Calculated properties

fluorinated bixbyite In2O3(111) (3.4 bridging F nm⁻²), recoil ejection of F from the surface, outward normal impulse on an outermost fluorine atom bound to the surface via 2 indium neighbors, 1.78 nm² simulation cell at 0 K by HSE06 on r²SCAN geometries (remark: not checked against measurements) => unrelaxed removal energy of neutral F (all atoms fixed) 5.11 eV
Ni3Si (Pm-3m), interstitial Br, Br takes a site of Si and pushes that atom out, under 1 bar each of HBr and H2, if no compound forms by PBEsol on rescaled r²SCAN geometries (remark: not checked against measurements; the small cell strains the interstitial, raising its energy) => log₁₀ ceq (dissolved Br atoms per host atom, T = 100 °C) -111.1, log₁₀ ceq (dissolved Br atoms per host atom, T = 400 °C) -63.4, log₁₀ ceq (dissolved Br atoms per host atom, T = 800 °C) -41.2
reaction Ir(EtCp)(chd)* → Ir(chd)* + (EtCp)* on Ir(111) precovered with 5.6 CO per nm², 1.61 nm² cell, chd: 1,3-cyclohexadiene by rev-vdW-DF2 (remark: DFT didn't follow the whole path; the saddle is mainly another motion than the bond's breaking) => Ir–C distance in the transition state, breaking bond 2.24 Å, abs(ν_imag) at the TS, rigid slab 34 cm-1, total net Bader charge of the adsorbed species in the TS geometry 0.40 e, change in forward activation energy on including zero-point energy -0.06 eV
hexagonal GaN, B-N pair (B_Ga–N_i), charge +3, Cs symmetry, local vibrational mode: the 7th highest of 13, mostly of atoms other than the defect's N and B, in a phonon gap by DFT-r2SCAN => modal KE fraction (N neighbour, 1.46 Å from defect B) 0.50, kinetic energy distribution (KED) fraction of the mode for N at 1.32 Å from the defect N (higher-share atom of 2) 0.11, kinetic energy distribution (KED) fraction for the N atom in the defect 0.09, modal KE fraction (N neighbour, 1.45 Å from defect B) 0.07, E_kin(atom)/E_kin(mode) for N at 1.32 Å from the defect N (smaller ratio of 2 such atoms) 0.03
GaAl3P4 (P-43m), Zr on Ga's site, an ordered alloy, in the growth that favours it most, with chemical potentials relative to the elements of -2.08 eV for Zr and 0 eV for Ga by r²SCAN with HSE06 band edges (remark: not checked against measurements) => defect formation energy at the valence band maximum (q = +1) 1.13 eV, defect formation energy at the valence band maximum (q = -1) 5.41 eV, energy of defect formation with the Fermi level at the gap centre 2.29 eV
m-ZrO2, substitutional As on the O site (As_O), O sublattice position coordinated by 3 Zr atoms, mean separation 2.09 Å, total spin magnetization 1 μB (charge state +2), 0 μB (charge state +1) by DD-r²SCAN (remark: it has rearranged away from the named sites; one charge is never the lowest (negative U); such values missed their lab check) => photoluminescence linewidth at 0 K for recombination of a conduction-band electron with the defect in charge state +2 0.41 eV
amorphous 1:4:1 indium-gallium-zinc oxide, In atom (bonded to 6 O; 3.37 Å from the defect) at an O vacancy holding one H (charge -1; as H on metal; the missing O was bonded to 1 In, 1 Ga and 2 Zn; nearest metals Zn at 1.9 Å, Zn at 2.0 Å, Ga at 2.2 Å, In at 2.2 Å and Ga at 3.4 Å) by HSE06 on r²SCAN geometries (remark: such values missed their lab check, which had only other elements; a learned potential made the glass; metals trap two of the electrons, and in HSE06 such forms are almost never as stable as charge +1; includes a lasting rearrangement of the glass; the sign means little, as η is near 1) => ¹¹⁵In quadrupolar coupling constant C_Q -256 MHz
dissociation of adsorbed AlClI3 into AlClI2* and I* on Al-terminated ZrAl3(110) (D0₂₃ structure) by RPBE//rev-vdW-DF2 (remark: this method puts whole depositions too far uphill) => reaction energy at infinite separation of the adsorbed species -1.14 eV
amorphous In-Ga mixed oxide with a molar In-to-Ga ratio of 1:2, O atom (neighbours Ga at 1.83 Å (which has 4 O), Ga at 1.86 Å (4 O), In at 2.17 Å (5 O); 2.64 Å from the defect) at an O vacancy (charge 0; the missing O was bonded to 2 In and 2 Ga; nearest metals Ga at 1.5 Å, In at 1.8 Å, In at 2.2 Å, Ga at 2.5 Å and Ga at 3.7 Å) by LAK with a full core hole on r²SCAN geometries (remark: such values missed their lab check; a learned potential made the glass) => O K-edge absorption onset shift relative to the same atom without the defect -0.24 eV, O K-edge XAS centroid shift vs. the same atom in the defect-free structure -0.23 eV
H2O2* → OOH* + H* step on the (111) facet of Rh precovered with 1.3 hfac per nm², 1.57 nm² cell, hfac: hexafluoroacetylacetonate by harmonic transition-state theory on r²SCAN+rVV10//rev-vdW-DF2 (remark: the same calculation in rev-vdW-DF2 missed its lab check on clean surfaces' barriers; an adsorbed state may be short-lived; only an estimate, as no saddle converged; the slab's lower magnetic state isn't used; may be too fast, as any rise to the separated fragments isn't counted; a reactant or product has no intact minimum) => log10 of the forward rate constant in s⁻¹ at 200 °C 4.5, log10 of the forward rate constant in s⁻¹ at 300 °C 5.8, log10 of the forward rate constant in s⁻¹ at 400 °C 6.7
SiH2I2 adsorbed on the I-precovered (5.6 nm⁻²), Si-terminated (112) surface of tetragonal MoSi2, periodic surface cell of 1.24 square nanometres by rev-vdW-DF2 (remark: this method missed its lab check on clean surfaces; the surface itself rearranges; the search may have missed a lower arrangement of the layer) => adsorption energy, with more negative values meaning stronger binding -0.49 eV, adsorption energy penalty vs. the clean surface (positive = weaker binding) 0.15 eV
zinc-blende InP, O-O pair (O_P–O_P), charge +1, spin 1/2, about Cs symmetry, nucleus: P with 4 In at 2.55 to 2.58 Å, 6.14 Å from the atom with the most spin by r²SCAN on HSE06 geometries (remark: this charge is never the stable one) => net unpaired spin inside the atomic Voronoi polyhedron 0.010 electrons
amorphous Si2N2O surface with 1.7 NH2/nm², 3.4 OH/nm² and 3.4 NH/nm², etch step (*N)(*O)2Si(NH2) + HCl(g) → (*N)(*O)SiCl(NH2) + *OH (HCl breaking the Si-O back bond), Si site with initial bond lengths Si-O 1.63, 1.64 Å and Si-N 1.71, 1.72 Å, breaking the 1.63 Å bond, 1.18 nm² cell by rev-vdW-DF2//r²SCAN+rVV10 (remark: r2SCAN+rVV10 missed its lab check on barriers; a higher saddle may lie on the way; its edge-sharing tetrahedra may be unusually reactive; one patch of a glass that a learned potential made; one site of one small amorphous model; the saddle covers only a later part of the step; the saddle covers only part of the step; the surface is metastable, as it has a lower form) => Ea,rev 0.25 eV
GaF3(01-12) plus one GaF3 unit, reaction Ga(NH3)* + NH3(g) → Ga(NH3)2* at the added Ga atom (originally bonded to 6 F), in-plane supercell area: 2.01 nm2 by rev-vdW-DF2//r²SCAN+rVV10 (remark: not checked against measurements; a state may be metastable) => reaction energy for uptake of the ligand -1.57 eV
platinum impurity at the CSL Σ3 (112)[1-10] symmetric tilt boundary in face-centred cubic copper, 1 solute atom per 0.63 nm² by DFT-r2SCAN (remark: this method missed its lab check) => ΔE_seg for the most stable segregation site, bulk Cu substitutional reference (negative = attractive) -0.14 eV
free-standing (101) slab of polar orthorhombic (Pca21) HfO2 with 8 cation layers, polar along c, each face carrying 3 H2O per 36 Å² cell, with 1 H⁺ fewer on the positive face and 1 more on the negative face by LDA on r²SCAN+rVV10 geometries (remark: not checked against measurements; the bare film is only metastable) => E_ads(H2O) per cell vs. the bare slab (negative = favourable) -12.025 eV